Simulation summary

| compound | system | method | remark | electric quadrupole coupling constant C_Q of the O-17 nucleus [MHz] |
|---|---|---|---|---|
| amorphous InGaZnO4 | O atom (bonded to 1 In and 2 Ga; to 1 In, 2 Ga and 1 Zn without the defect; 3.18 Å from the defect) at an O vacancy (charge +2; the missing O was bonded to 2 In, 1 Ga and 1 Zn; nearest metals Ga at 2.1 Å, In at 2.4 Å, Zn at 2.6 Å, In at 2.8 Å and Zn at 3.2 Å) | LAK on r²SCAN geometries | such values missed their lab check; a learned potential made the glass; includes a lasting rearrangement of the glass | 3.77 |